At the r2SCAN meta-GGA level, a substrate-free layer, 0.76 nm thick, parallel to the (110) plane of cubic nickel disilicide (space group Fm-3m) (number of atomic layers N = 4) shows an electronic density of states at the Fermi energy, N(E_F) of 0.238 states/(eV atom). According to B2GP-PLYP-D3(BJ)//ωB97X-D3(BJ), gaseous SeH(NMe2) (name: (dimethylamido)hydridoselenium) (remark: not checked against measurements) has a vertical ionisation energy (VIE) of 8.97 eV, an IP_ad of 7.65 eV, an adiabatic EA (anion relaxes to weakly associated fragments) of 0.40 eV and a vertical detachment energy of the anion (weakly bound fragments) of 2.45 eV.